First-principles data

Mg2CdZn3S6 (space group Cm), neutral Zn vacancy (site 1 of 3), 48-atom cell; r²SCAN (remark: doubtful: the moment doesn't fit the electron count, so bands are partly filled on this k-mesh); net spin moment of the cell: 1.749 μB; largest spin moment on one atom: 0.264 μB
SrMg6Sn2 (space group P4/mmm), Sb substituting for Sn, 1 in 8; HSE; substitution energy: -0.45 eV
GeSiO4 (space group P21/c), (001) surface, 7.0 Å film; AM05 (remark: doubtful: it includes the strain energy of another functional's geometry); surface energy: 1.84 J/m2
B2 C1 Nd1 Ni2 (space group I4/mmm, #139), V_Nd⁰, 30-atom cell; r²SCAN (remark: doubtful: the cells may be in different spin or electronic states, so their differences needn't come from the stated change); density of states within about 0.4 eV of the Fermi level: 0.443 states/eV per atom; spin polarisation near the Fermi level: 36.20 %
La2 Ni1 O6 Pt1 (space group C2/m, #12), Al_Ni, 1 in 4; SOGGA (remark: not the ground state); net spin moment of the cell: 5 μB; largest spin moment on one atom: 1.312 μB
Al2 Ga2 N3 P1 (space group R3m, #160); PET-OMat-S (machine-learned potential); shear modulus (Hill average): 75.40 GPa; Young's modulus (Hill average): 190.9 GPa; elastic constant C11: 242.4 GPa; elastic constant C12: 76.66 GPa; elastic constant C13: 71.80 GPa; elastic constant C33: 302.7 GPa
Cd1 Cu2 In2 Se5 (space group Cm, #8), (010) facet, 8.3 Å film; HSE; electron affinity: 4.16 eV
Au1 Pt2 Zn7 (space group P3m1, #156), (11-20) facet, 6.4 Å film; GGA-PBEsol; surface energy: 1.02 J/m2
Au12 Ge1 (space group Im-3, #204); SOGGA; density of states within about 0.4 eV of the Fermi level: 0.343 states/eV per atom
Ag6 La5 Sr1, thin film exposing the (010) face, about 8 Å thick ({110} on the underlying cubic axes); MS-PBEl (remark: doubtful); density of states within about 0.2 eV of the Fermi level: 1.002 states/eV per atom
Ga2AlN2P (space group Imm2), (100) surface, 10.2 Å film; LDA; calculated band gap: 1.56 eV
BeAgVO4 (space group I-4); HSE; calculated widest gap near the Fermi level: 3.629 eV; calculated gap between filled and empty levels: 3.629 eV
Ir2Co (space group C2/m), (001) surface, 12.0 Å film; r²SCAN; mean distance to the nearest neighbour: 2.582 Å; distance between the film's outermost nuclei: 10.42 Å; shortest distance between two atoms: 2.572 Å
β-SbO2 (space group C2/c, #15), (001) facet, 6.5 Å film; GGA-PBEsol; surface energy: 1.28 J/m2
Co3 Mn4 Ni1 (space group I4/mmm, #139), (100) facet, 8.0 Å film; HSE12; density of states within about 0.2 eV of the Fermi level: 0.231 states/eV per atom; spin polarisation near the Fermi level: -11.61 %; largest spin moment on one atom: 4.037 μB
Cu1 F1 S1 Sr1 (space group P4/nmm, #129), Bi_S, 1 in 8; PET-OMat-S (machine-learned potential); substitution energy: 2.98 eV
RhPt (space group P4/nmm), (110) surface, 7.7 Å film; HSE; calculated band gap: 0.00 eV
Cr1 K1 O2 (space group P63/mmc, #194), (11-20) facet, 6.1 Å film; HSEsol (remark: not the ground state); calculated band gap: 2.05 eV
1T-NbS2, Br_S, 1 in 18; r2SCAN+D3(BJ); lattice constant a: 3.391 Å; lattice constant c: 5.951 Å; mean distance from the doped site to its 3 nearest neighbours: 2.759 Å; change in volume per atom: 2.512 %
orthorhombic SiAs2, 2D slab, 2 layers; HISS; calculated band gap: 2.14 eV
Ga2 Ni5 Sb1 (space group I4/mmm, #139), (100) facet, 3.7 Å film; r²SCAN (remark: doubtful: the average over energy may be far from the value at the Fermi level itself, and can even change the other way); density of states within about 0.2 eV of the Fermi level: 0.575 states/eV per atom
Ba1 P1 Sb2 (space group C2/m, #12); GGA-PBEsol; density of states within about 0.4 eV of the Fermi level: 0.159 states/eV per atom
Ge8 Mo2 Ru1 Ta1 (space group Pm, #6), V_Ge⁰ (site 6 of 8), 24-atom cell; r²SCAN; mean outward shift of the defect site's first shell of neighbours: -0.040 Å; largest shift of a host atom: 0.265 Å
Al1 Nb3 Ru4 (space group P4/mmm, #123), (110) facet, 4.3 Å film; GGA-PBEsol; surface energy: 2.32 J/m2
ScPtPd2 (space group P4/mmm), neutral Pd-on-Sc antisite, 32-atom cell, from the pure elements; PET-OMAD-S (machine-learned potential); formation energy: 3.71 eV
Au1 Cu1 In2 Te4 (space group I-4, #82); optB88-vdW; formation energy: -0.28 eV/atom
Ag1 Ba5 (space group P4/mmm, #123); BEEF-vdW (remark: doubtful: it includes the strain energy of another functional's geometry); formation energy: -0.08 eV/atom
F1 H2 K3 (space group Immm, #71), (100) facet, 5.8 Å film; HSE; distance between the film's outermost nuclei: 3.806 Å; shortest distance between two atoms: 2.574 Å
Au1 Pd8 (space group I4/mmm, #139), (100) facet, 8.3 Å film; HSEsol; density of states within about 0.2 eV of the Fermi level: 1.058 states/eV per atom
As2 Ge1 Mg1 (space group I-42d, #122), vanadium atom occupying a Ge lattice site, 1 in 8; HSE; calculated widest gap near the Fermi level: 1.005 eV; calculated gap between filled and empty levels: 1.005 eV; net spin moment of the cell: 1 μB; largest spin moment on one atom: 1.351 μB
Ni1 Pt3 (space group I4/mmm, #139), (100) facet, 3.8 Å film; r²SCAN; spin polarisation near the Fermi level: -31.15 %; largest spin moment on one atom: 1.054 μB
Al4 Ca2 Cu1 Ga3 (space group P-4m2, #115), Ga_Al⁰ (site 1 of 3), 30-atom cell; GGA-PBEsol; density of states within about 0.4 eV of the Fermi level: 0.270 states/eV per atom